First-principles data

Task: estimate the r²SCAN+rVV10 result for MnNa3O4F2 (C2, #5).
Answer: D_calc 2.69 g/cm³ and crystal binding energy relative to isolated atoms 4.01 eV/atom

Task: estimate the r²SCAN+rVV10 result for Ag2CsPS4 (Ama2, #40).
Answer: D_calc 4.30 g/cm³, formation energy with respect to competing phases 10 meV atom⁻¹ and crystal binding energy relative to isolated atoms 3.45 eV/atom

Q: What does r²SCAN+rVV10 give for ScI3Cl2 (C2/c, #15)?
A: The D_calc is 3.62 g/cm³ and the crystal binding energy relative to isolated atoms is 3.26 eV/atom.

Task: estimate the r2SCAN result for Hg3Ge2O5 (C2, #5).
Answer: D_calc 7.67 g/cm³, formation energy with respect to competing phases 50 meV atom⁻¹ and crystal binding energy relative to isolated atoms 3.47 eV/atom

Q: What does r²SCAN+rVV10 give for Cs2MgH4 (C2/m)?
A: The D_calc is 3.07 g/cm³ and the crystal binding energy relative to isolated atoms is 2.15 eV/atom.

Task: estimate the r2SCAN result for Th4SbTe3 (Im-3m, #229).
Answer: D_calc 10.33 g/cm³, formation energy with respect to competing phases 25 meV atom⁻¹, crystal binding energy relative to isolated atoms 5.32 eV/atom and Fermi-level density of states 0.50 per eV per atom

Q: What does r2SCAN give for CdLi2GeS4 (Pmn2_1, #31)?
A: The D_calc is 3.18 g/cm³, the formation energy with respect to competing phases is -11 meV atom⁻¹ and the crystal binding energy relative to isolated atoms is 3.49 eV/atom.

Task: estimate the r2SCAN result for Y3Sc2Ge3 (P63/mcm).
Answer: D_calc 5.19 g/cm³, formation energy with respect to competing phases 2 meV atom⁻¹, crystal binding energy relative to isolated atoms 4.93 eV/atom and Fermi-level density of states 0.48 per eV per atom

Task: estimate the r2SCAN result for Li4SnS4 (Pnma).
Answer: D_calc 2.56 g/cm³, formation energy with respect to competing phases -4 meV atom⁻¹ and crystal binding energy relative to isolated atoms 3.59 eV/atom
When it is measured, the density is 2.552 g/cm³ (orthorhombic, X-ray density).

Q: What does r2SCAN give for RhPS (Pmn21)?
A: The D_calc is 5.91 g/cm³ and the crystal binding energy relative to isolated atoms is 4.75 eV/atom.
In experiments on RhPS (pyrite type), the density is 6.14 g/cm³ (298 K, X-ray density).

Q: What does r2SCAN give for Ba2SiH6 (P3m1)?
A: The D_calc is 3.51 g/cm³ and the crystal binding energy relative to isolated atoms is 2.95 eV/atom.

Task: estimate the r2SCAN result for rubidium germyl (R3m, #160).
Answer: D_calc 2.54 g/cm³, formation energy with respect to competing phases 24 meV atom⁻¹ and crystal binding energy relative to isolated atoms 2.50 eV/atom

Task: estimate the r²SCAN+rVV10 result for TlAgCdSe2 (P2/m).
Answer: D_calc 7.33 g/cm³, formation energy with respect to competing phases 32 meV atom⁻¹ and crystal binding energy relative to isolated atoms 2.89 eV/atom

Q: What does PBE give for InMg3 (Fm-3m, #225)?
A: The D_calc is 3.40 g/cm³, the formation energy with respect to competing phases is 47 meV atom⁻¹, the crystal binding energy relative to isolated atoms is 1.74 eV/atom and the Fermi-level density of states is 0.40 per eV per atom.

Q: What does r²SCAN+rVV10 give for CsCl-type AlSc?
A: The D_calc is 3.14 g/cm³, the formation energy with respect to competing phases is -22 meV atom⁻¹, the crystal binding energy relative to isolated atoms is 4.46 eV/atom and the Fermi-level density of states is 0.36 per eV per atom.

Task: estimate the r2SCAN result for Hf2PS2 (P-3m1, #164).
Answer: D_calc 7.02 g/cm³, formation energy with respect to competing phases 39 meV atom⁻¹, crystal binding energy relative to isolated atoms 6.02 eV/atom and Fermi-level density of states 0.27 per eV per atom

Q: What does r2SCAN give for RbH3ClF3 (R3, #146)?
A: The D_calc is 1.98 g/cm³.

Q: What does r2SCAN give for pyrochlore tungstia?
A: The D_calc is 5.73 g/cm³, the formation energy with respect to competing phases is 50 meV atom⁻¹ and the crystal binding energy relative to isolated atoms is 6.39 eV/atom.
Experiment gives WO3 (P21/c) a density of 7.29 g/cm³ (298 K) and a cohesive energy of 2439.8 kJ/mol (atomisation enthalpy at 298 K).

Task: estimate the r²SCAN+rVV10 result for Na3Sb2Br9 (C2, #5).
Answer: D_calc 3.88 g/cm³ and formation energy with respect to competing phases 66 meV atom⁻¹

Task: estimate the r2SCAN result for trisodium niobate (I-43m, #217).
Answer: D_calc 3.89 g/cm³, formation energy with respect to competing phases -102 meV atom⁻¹ and crystal binding energy relative to isolated atoms 5.06 eV/atom
When Na3NbO4 (monoclinic, C2/m) is measured, the density is 3.84 g/cm³.

Task: estimate the PBE result for TiW2Al8 (C2/m).
Answer: D_calc 6.18 g/cm³, formation energy with respect to competing phases 25 meV atom⁻¹, crystal binding energy relative to isolated atoms 4.72 eV/atom and Fermi-level density of states 0.62 per eV per atom

Q: What does r²SCAN+rVV10 give for AuCsIBr2 (I4/mmm, #139)?
A: The D_calc is 5.69 g/cm³, the formation energy with respect to competing phases is 17 meV atom⁻¹ and the crystal binding energy relative to isolated atoms is 2.74 eV/atom.

Q: What does r2SCAN give for Bi3LaO4S2 (Pc, #7)?
A: The D_calc is 8.01 g/cm³ and the crystal binding energy relative to isolated atoms is 4.45 eV/atom.

Task: estimate the r²SCAN+rVV10 result for Hf2GeTe2 (R-3m, #166).
Answer: D_calc 8.87 g/cm³, formation energy with respect to competing phases 11 meV atom⁻¹, crystal binding energy relative to isolated atoms 5.36 eV/atom and Fermi-level density of states 0.25 per eV per atom

Q: What does r2SCAN give for NaAsF6 (C2)?
A: The D_calc is 3.10 g/cm³ and the crystal binding energy relative to isolated atoms is 3.71 eV/atom.

Q: What does r²SCAN+rVV10 give for HfNaSe2 (P6_3/mmc, #194)?
A: The D_calc is 6.89 g/cm³, the crystal binding energy relative to isolated atoms is 4.76 eV/atom and the Fermi-level density of states is 0.208 per eV per atom.

Q: What does r²SCAN+U give for Cr3O5 (C2/c, #15)?
A: The D_calc is 4.96 g/cm³, the formation energy with respect to competing phases is 11 meV atom⁻¹ and the Fermi-level density of states is 0.14 per eV per atom.

Q: What does vdW-DF-cx give for YSeCl (Pmmn, #59)?
A: The D_calc is 3.98 g/cm³.

Q: What does r2SCAN give for Mo6NaSe6S2 (R-3, #148)?
A: The D_calc is 6.02 g/cm³, the formation energy with respect to competing phases is 14 meV atom⁻¹, the crystal binding energy relative to isolated atoms is 4.49 eV/atom and the Fermi-level density of states is 0.53 per eV per atom.

Q: What does r2SCAN give for Cu2AgSe2 (P-42_1m, #113)?
A: The D_calc is 6.89 g/cm³, the formation energy with respect to competing phases is 14 meV atom⁻¹, the crystal binding energy relative to isolated atoms is 3.30 eV/atom and the Fermi-level density of states is 0.82 per eV per atom.

Q: What does PBE give for InYCaTe3 (Imm2, #44)?
A: The D_calc is 5.19 g/cm³, the formation energy with respect to competing phases is 47 meV atom⁻¹ and the crystal binding energy relative to isolated atoms is 3.78 eV/atom.

Q: What does r2SCAN give for Ca2RhPdH6 (Fm-3m)?
A: The D_calc is 4.94 g/cm³, the formation energy with respect to competing phases is -22 meV atom⁻¹, the crystal binding energy relative to isolated atoms is 3.42 eV/atom and the Fermi-level density of states is 0.16 per eV per atom.